Computed values

r2SCAN+rVV10 run on P63mc MgTe(10-10) on C2/c MgGeO3(110) finished: ideal work of separation (W_sep) = 0.699 J/m2, minimum interfacial distance = 1.96 angstrom, dipole-induced potential shift at the interface = 1.10 eV
r2SCAN+rVV10 run on F-43m CdSe(110) on I-42d CuInS2(110) finished: ideal work of separation (W_sep) = 0.504 J/m2, minimum interfacial distance = 2.62 angstrom, dipole-induced potential shift at the interface = -0.143 eV